Calculated properties

Calculations on yttrium boride (YB4) [P4/mbm, tetragonal] with HSE yield a ΔE_f of -0.6 eV atom⁻¹. In experiments on it, the formation enthalpy is -261.7 kJ/mol (UB4 type, 298 K, reaction calorimetry with Pt).